We ran rSCAN on Ti4PdPt3Sn3Si [R3m, #160] and found that its electron effective mass m* is 1.40 m_0. We ran r2SCAN meta-GGA on vacancy-ordered double perovskite Cs2TeBr6 [Fm-3m] and found that its electron effective mass m* is 0.41 m_0. When a sheet of ZrPtS2Se2 [Pm] (1 layer) is calculated with r2SCAN+D3(BJ), the electron effective mass m* is 0.40 m_0. When SnBiSbTe4 [R3m, #160] is calculated with r2SCAN+rVV10, the electron effective mass m* is 0.15 m_0. We ran DFT (PBE) on SrPbZrTiO6 [Pmm2, #25] (remark: doubtful) and found that its electron effective mass m* is 0.83 m_0. We ran rVV10 on a sheet of Ga4Se3S [Cm, #8] (2L) and found that its electron effective mass m* is 0.15 m_0. When Lu4Ag2LiCuS8 [Cm, #8] is calculated with DFT (PBEsol) (remark: doubtful), the electron effective mass m* is 0.77 m_0. We ran r2SCAN+rVV10 on a sheet of lead(IV) fluoride [I4/mmm, #139] (2L) and found that its electron effective mass m* is 0.82 m_0. We ran DFT (PBEsol) on Sn2SiGeO8 [P1, #1] and found that its electron effective mass m* is 0.57 m_0. We ran TPSS on Pb2Mg4I11Br [Pm] (remark: doubtful) and found that its electron effective mass m* is 0.83 m_0. When CdMg2ZnO4 [Amm2, #38] is calculated with DFT (PBE), the electron effective mass m* is 0.27 m_0. We ran r2SCAN+rVV10 on Y2Sc6AlInN10 [P1] and found that its electron effective mass m* is 0.32 m_0. We ran DFT-LDA on Rb2CaHfSe4 [C2/m, #12] and found that its electron effective mass m* is 0.46 m_0. When a sheet of ZrSnS4 [P2/m, #10] (1-layer slab) is calculated with rVV10 (remark: doubtful: the gap is so narrow that the bands may be inverted), the electron effective mass m* is 0.38 m_0. We ran r2SCAN+rVV10 on GeBiSbTe4 [R3m, #160] and found that its electron effective mass m* is 0.11 m_0. When a sheet of Mo2SSe3 [Cm, #8] (1-layer slab) is calculated with optB88-vdW, the electron effective mass m* is 0.57 m_0. When Li2TaNbO6 [R-3, #148] is calculated with WC, the electron effective mass m* is 0.59 m_0. When YInSc2Al2N6 [C2, #5] is calculated with DFT (PBE) (remark: doubtful), the electron effective mass m* is 0.52 m_0. When TeSe5 [C2, #5] is calculated with r2SCAN+D3(BJ), the electron effective mass m* is 0.19 m_0. When a sheet of silicon(IV) sulfide [P42/nmc, #137] (2L) is calculated with rSCAN, the electron effective mass m* is 0.28 m_0. When Rb4F2BrCl [P4/m, #83] is calculated with revPBE+D3(BJ), the electron effective mass m* is 0.44 m_0. When In2TaVO8 [Amm2, #38] is calculated with r2SCAN meta-GGA (remark: doubtful), the electron effective mass m* is 2.47 m_0. We ran DFT-LDA on Hf3ZrS8 [P-3m1] and found that its electron effective mass m* is 0.52 m_0. We ran DFT (PBEsol) on In2GaBAl4N8 [Cm, #8] and found that its electron effective mass m* is 0.24 m_0.